First-principles data

formula, symmetry, case, functional, theoretical energy band gap [eV], measured
tetragonal In3BN2P2, P-4m2, -, HISS, 0.00, -
VMnAl2, F-43m, -, hybrid DFT (HSE06), 0.49, -
hexagonal C6N6O3, P6_3/m, -, DFT (r2SCAN), 2.62, -
tetragonal RhRuBa2Ge2, P-4m2, -, AM05+SOC, 0.00, -
V5Ni, P-1, -, hybrid DFT (HSE06), 0.00, -
hexagonal AlCuNiZr, P-6m2, -, hybrid DFT (HSE06), 0.00, -
orthorhombic ordered Ba0.5Sr0.5MgSe0.5S1.5, Pmm2, -, DSH, 3.67, -
HgSbO2F, P21/m, -, hybrid DFT (HSE06), 2.07, -
tetragonal PbZnAg2Se4, I-4, -, PBEsol+D3(BJ), 0.00, -
orthorhombic ordered Cd0.5Zn0.5Se0.5Te0.5, Pmm2, "+3% biaxial strain in the (001) plane, other dimensions held", hybrid DFT (HSE06), 1.32, -
Zr2N2Te, P63/mmc, "+2% biaxial strain in the (0001) plane, other dimensions held", r2SCAN+rVV10, 0.00, -
orthorhombic PdNa2S2, Cmc2_1, -, hybrid DFT (HSE06), 2.05, -
rhombohedral HfLa2MgO6, R-3, -, hybrid DFT (HSE06), 6.38, -
tetragonal PdHfGe2, P4/mmm, -, rev-vdW-DF2, 0.00, -
tetragonal Mo5Nb2Ta, I4/mmm, -1% biaxial strain in the (001) plane, DFT (PBEsol), 0.00, -
MgCu2SiS2Te2, C2, -, hybrid DFT (HSE06), 2.21, -
TiNb2Mo3, Cmm2, +1.2% biaxial strain in the (100) plane, hybrid DFT (HSE06), 0.00, -
tetragonal Zn2HgSTe2, I-4m2, -, DFT (PBEsol), 0.17, -
orthorhombic CuRb3I2, Immm, -, hybrid DFT (HSE06), 2.67, -
tetragonal magnesium boronitride, P4/mmm, "+2% uniaxial strain along [001], other dimensions held", r2SCANh, 1.44, -
orthorhombic TiAuAgLi2S4, I222, -, DFT (r2SCAN), 1.54, -
ZnAlB4, Immm, -, WC, 0.00, -
orthorhombic ZnRb2O2, Ibam, -, hybrid DFT (HSE06), 3.46, -
orthorhombic AlTa, Immm, -, MN15-L, 0.00, "AlTa (phase not stated): band gap 0 eV (metallic, no gap)"
trigonal ordered PtS0.6SeTe0.4, P3m1, -2% biaxial strain in the (0001) plane, rVV10, 0.00, -
orthorhombic magnesium aluminium oxide, Cmcm, -, GAM, 5.00, -
TlZnF3, Pm-3m, -, hybrid DFT (HSE06), 5.07, -
monoclinic ordered Sn0.25Ge0.75S0.5Se1.5, Pm, -, rVV10, 0.00, -
orthorhombic Al2YSr, Amm2, on the lattice of SrCaAl2, hybrid DFT (HSE06), 0.00, -
tetragonal SnSr4Te5, I4/mmm, +0.75% uniaxial strain along [001], DFT (r2SCAN), 1.05, -
monoclinic Al3Ga2InAs4Sb2, Cm, -1.5% uniaxial strain along [100], HISS, 1.23, -
tetragonal PdTa2, P4/nmm, +1.5% shear strain between [001] and [100], DFT (r2SCAN), 0.00, -